Formula	Space group	Functional	Remark	Excess enthalpy over a mechanical mixture of P21/m CaLaAgTe₃ and P21/m SrLaAgTe₃ [meV atom⁻¹]
SrCaLa2Ag2Te6	Pm	WC	doubtful: it includes the strain energy of another functional's geometry	2.382